amorphous SiO2 with 4.1 OH per nm², reaction O-H* + HfCl4 → O-HfCl3* + HCl at a full inhibitor layer of butyl(dimethylamino)dimethylsilane (bound by SiMe2(nBu)(NMe2) + H* → SiC6H15* + C2H7N; 2.1 per nm²), 1.45 nm² cell by ωB97M-V//r2SCAN+rVV10 (remark: not checked against measurements; an unconfirmed saddle; one patch of a glass that a learned potential made; the slab has a lower form) -> TS energy relative to separated reactants -0.01 eV, E_TS − E_IS, with the adsorbed state as initial state (IS) 0.95 eV, increase in TS energy caused by the inhibitor, relative to the uninhibited surface, each at its best site 0.70 eV